Calculated properties

According to HSE06 hybrid DFT, a near-interfacial Si DB (back bonds to 2 O and 1 Si) in the SiO₂/Si₀.₇₅Ge₀.₂₅(110) structure with Si₀.₇₅Ge₀.₂₅ constrained in-plane to the Si lattice (1.4 Å into the amorphous SiO2 from interface 1, total charge 0, reaction: Si-Cl + H2O → Si-OH + HCl) (remark: one path at one site in one model; a higher saddle may be missing; not checked against measurements) has an energy of the transition state relative to the neutral passivated site alone and H2O in the gas of 0.97 eV.